Calculations on P at the O position in hexagonal La$_2$O$_3$ (2d site, first shell 4 × La + 3 × O, average neighbour distance 2.60 Å) with DD-RSH-CAM yield a nearest-neighbour P–O distance, charge state +5 of 1.58 angstrom, a P off-site displacement, q = +5 of 0.75 angstrom, a nearest-neighbour P–La distance, charge state -1 of 2.68 angstrom and a P off-site displacement, q = -1 of 0.46 angstrom.
Calculations on a Ga vacancy near the interface of Al2O3 on GaN(0001) (4.2 Å into the GaN from interface 2, the N face, (000-1), of GaN against Al2O3, at a site bonded to 4 N, Fermi level at the VBM of GaN, against α-Ga) with DFT-HSE06 (remark: one site in one model; the defect moves or rebonds away from this site; includes a wider rearrangement of the stack; not converged with the cell's size; a hybrid's energy for a metal is a doubtful reference; not checked against measurements) yield a ΔH$_f$ (q = +3) of 4.65 eV and a ΔH$_f$ (q = +2) of 5.93 eV.
Calculations on Nb at the Zn position in wurtzite ZnO [P6$_3$mc] with DD-RSH-CAM yield a ZPL energy for hole capture by the +2 charge state of 3.13 eV, a Franck-Condon shift d$_{FC}$ for capture of a hole by a center of charge +2 of 1.38 eV, an average phonon energy for hole capture in charge state +2 of 78 meV, a Huang–Rhys factor (lower bound) for hole capture in the +2 charge state of 17.8, a classical energy barrier for hole capture by multiphonon emission at charge +2 of 0.55 eV and a PL peak position for radiative hole capture by the +2 charge state of 1.75 eV.
Calculations on a Ga atom (neighbours O at 1.79, 1.83 and 1.89 Å; H at 1.58 Å; nearest metal Zn at 2.90 Å; 1.58 Å from the defect) at interstitial H (charge -1; as H on metal; nearest metals Ga at 1.6 Å, Zn at 2.0 Å, Ga at 2.7 Å, Ga at 2.8 Å and Zn at 3.0 Å) in InGaZnO$_4$ (amorphous, quench rate = 3 K/ps) with HSE06 on r2SCAN geometries (remark: such values missed their lab check; a learned potential made the glass; usually not the lowest form at this charge) yield a ⁷¹Ga quadrupole coupling constant (C_Q) of 21.6 MHz and a quadrupole asymmetry parameter η of 0.87.